near-interface N_O plus H in an a-HfO2/a-In3GaZn2O8 stack, 2.6 Å from interface 1 on the amorphous In3GaZn2O8 side / HSE06 (remark: one site in one model; the passivant doesn't stay bonded at the defect; this method missed its lab check) / isotropic part of the 14N hyperfine tensor at the atom with the largest spin, charge state +5: 41.6 MHz
an O vacancy with 2 N in place of 2 O beside it near the interface of amorphous HfO2 on amorphous InGa3Zn2O8, 0.2 Å into the amorphous HfO2 from interface 1 / HSE06 (remark: one site in one model; this method missed its lab check) / isotropic part of the 14N hyperfine tensor at the atom with the largest spin, charge state +5: 18.6 MHz
near-interface N_O plus H in an a-Al2O3/a-InGa3Zn2O8 stack, 6.3 Å from interface 1 on the amorphous InGa3Zn2O8 side / HSE06 (remark: one site in one model; the passivant doesn't stay bonded at the defect; this method missed its lab check) / isotropic part of the 14N hyperfine tensor at the atom with the largest spin, charge state +5: 42.5 MHz
Ga vacancy near the interface of Si3N4 on the polar faces of Al0.25Ga0.75N, 5.8 Å into the Al0.25Ga0.75N from interface 1, the metal face, (0001), of Al0.25Ga0.75N against Si3N4, site bonded to 4 N / HSE06 (remark: one site in one model; this method missed its lab check) / isotropic part of the 14N hyperfine tensor at the atom with the largest spin, charge state -2: 37.9 MHz
V_O–NH complex near the o-Hf0.5Zr0.5O2(100)/a-SiO2 interface, within orthorhombic-phase Hf0.5Zr0.5O2 at a distance of 0.3 Å from interface 1 / HSE06 (remark: one site in one model; the passivant doesn't stay bonded at the defect; its depth differs with its charge; this method missed its lab check) / isotropic part of the 14N hyperfine tensor at the atom with the largest spin, charge state +5: 15.1 MHz
interstitial-type N defect near the boundary of a SiO2 layer on Si3N4, on the a-SiO2 side, 1.7 Å from interface 1, bonds to Si: 3 at charge +1, 2 at charge -3 / HSE06 (remark: one site in one model; the defect moves or rebonds away from this site; its depth differs with its charge; this method missed its lab check) / isotropic part of the 14N hyperfine tensor at the atom with the largest spin, charge state -2: 22.6 MHz
interstitial O atom near the interface of Al2O3 with Al0.25Ga0.75N(0001), 5.9 Å into the Al0.25Ga0.75N from interface 1, the Ga face, (0001), of Al0.25Ga0.75N against Al2O3, bonded to 1 Al + 3 Ga at charge +2, bonded to 1 Al + 2 Ga at charge -2 / HSE06 (remark: one site in one model; the defect moves or rebonds away from this site; this method missed its lab check) / isotropic part of the 14N hyperfine tensor at the atom with the largest spin, charge state +2: 14.9 MHz
N on O's site near the interface of Al2O3 on GaN(0001), 4.7 Å into the amorphous Al2O3 from interface 1, the Ga face, (0001), of GaN against Al2O3, at a site bonded to 3 Al / HSE06 (remark: one site in one model; this method missed its lab check) / isotropic part of the 14N hyperfine tensor at the atom with the largest spin, charge state 0: 21.4 MHz
near-interface N_O plus F in an a-Al2O3/a-InGaZnO4 stack, 6.5 Å from interface 1 on the amorphous InGaZnO4 side / HSE06 (remark: one site in one model; this method missed its lab check) / isotropic part of the 14N hyperfine tensor at the atom with the largest spin, charge state +1: 31.0 MHz
near-interface N_O in an a-Al2O3/a-InGaZn4O7 stack, distance to interface 1 = 6.4 Å, in a-InGaZn4O7, nearest neighbors 1 × Ga, 1 × In, 2 × Zn / HSE06 (remark: one site in one model; this method missed its lab check) / isotropic part of the 14N hyperfine tensor at the atom with the largest spin, charge state +4: 51.7 MHz
an O vacancy with added N near the interface of HfO2 on GaN(0001), 0.8 Å into the amorphous HfO2 from interface 1, the Ga face, (0001), of GaN against HfO2 / HSE06 (remark: one site in one model; this method missed its lab check) / isotropic part of the 14N hyperfine tensor at the atom with the largest spin, charge state +3: 15.9 MHz
near-interface N-Ga3 dangling bond for Si3N4 on GaN(1-100), 0.8 Å deep in GaN, measured from interface 1 / HSE06 (remark: one site in one model; the carrier is trapped on other atoms nearby; this method missed its lab check) / isotropic part of the 14N hyperfine tensor at the atom with the largest spin, charge state 0: 20.2 MHz
O vacancy with added NH near the interface of monoclinic HfO2(001) on amorphous SiO2, at a depth of 0.7 Å in monoclinic HfO2 from interface 1 / HSE06 (remark: one site in one model; the passivant doesn't stay bonded at the defect; the defect moves or rebonds away from this site; this method missed its lab check) / isotropic part of the 14N hyperfine tensor at the atom with the largest spin, charge state +4: 16.8 MHz
a Ga vacancy near the interface of pseudomorphic Al0.25Ga0.75N on GaN(0001), 1.0 Å into the Al0.25Ga0.75N from interface 2, the N face, (000-1), of GaN against Al0.25Ga0.75N, at a site bonded to 4 N / HSE06 (remark: one site in one model; this method missed its lab check) / isotropic part of the 14N hyperfine tensor at the atom with the largest spin, charge state -1: 17.2 MHz